Calculated properties

[MACE-MPA-0 (machine-learned potential)] Al2VCr2N5 in R3m: elastic modulus C44 = 103.9 GPa, Voigt-Reuss-Hill Poisson ratio ν_VRH = 0.274, isotropic aggregate V_P = 7.675 km s⁻¹, v_t (polycrystal) = 4.282 km s⁻¹, Θ_D (elastic) = 693.6 K
[WC] ZnInAsSe in R3m: elastic modulus C44 = 22.78 GPa, Voigt-Reuss-Hill Poisson ratio ν_VRH = 0.306, isotropic aggregate V_P = 4.135 km s⁻¹, v_t (polycrystal) = 2.184 km s⁻¹, Θ_D (elastic) = 247.3 K